First-principles data

BiCa2O6Pt (space group P21/c, monoclinic)
functional: r2SCAN meta-GGA
magnitude of the Bi quadrupole coupling constant: 67.3 MHz
maximum bismuth nuclear quadrupole resonance (NQR) frequency: 10.9 MHz

LaPt2Sn2 (space group P21/m, monoclinic)
functional: r2SCAN meta-GGA
La 5d orbital occupancy per atom: 2.1
centroid of the occupied La 5d PDOS (EF = 0): -2.54 eV
La 4f orbital occupancy per atom: 0.2
centroid of the occupied La 4f PDOS (EF = 0): -1.91 eV
Pt 5d orbital occupancy per atom: 9.0
centroid of the occupied Pt 5d PDOS (EF = 0): -3.60 eV